{"formula": "Ni2VPb(001)", "sg": "I4/mmm", "xc": "PET-MAD, on structures that it relaxed and DFT didn't", "remark": "on (001), next to Ni and V", "E_ads(dissociated H2, adjacent fragments, MLIP//MLIP) [eV]": -0.50}